| crystal | symmetry | system | functional | remark | relative energy vs. I-4m2 ordering [meV per atom] |
|---|---|---|---|---|---|
| CaFeIrGe₂ (calcium iron iridium germanide) | F222 | F222 ordered phase | HSE06 hybrid DFT | doubtful: it includes the strain energy of another functional's geometry | -7.199 |